Computed values

Task: estimate the r2SCAN+D3(BJ) result for the (010) surface of AlNbO4 [Pbcn] (16.9 Å film).
Answer: E_vac − E_CBM 3.98 eV

Q: What does DFT-LDA give for the (10-10) face of lonsdaleite Ge (H-terminated 3.5 Å slab)?
A: The E_vac − E_CBM is 2.94 eV.

Task: estimate the DFT (PBE) result for the (11-20) face of wurtzite BP (slab thickness = 4.8 Å).
Answer: E_vac − E_CBM 5.54 eV

Task: estimate the DFT (PBE) result for the (11-20) face of ordered CdS0.2Te0.8 [R3m] (slab thickness = 4.5 Å).
Answer: E_vac − E_CBM 2.80 eV

Task: estimate the PBE+D3(BJ) result for a two-dimensional structure of ordered BiSbSe0.5S0.5Te2.
Answer: E_vac − E_CBM 4.46 eV

Task: estimate the DFT (PBE) result for the (110) face of InSb (slab thickness = 7.0 Å).
Answer: E_vac − E_CBM 4.27 eV
Measurements on the (110) surface of InSb (F-43m) find an electron affinity of 4.59 eV (single crystal, (110) face, photoelectric threshold minus gap).

Task: estimate the HSE06@PBE result for the (110) face of BeSe2Zn [I-42d] (slab thickness = 5.8 Å).
Answer: E_vac − E_CBM 3.53 eV

Q: What does r2SCAN+D3(BJ) give for a two-dimensional structure of ordered MoS1.5Se0.5 [Pm] (1 layer thick) (remark: doubtful)?
A: The E_vac − E_CBM is 4.47 eV.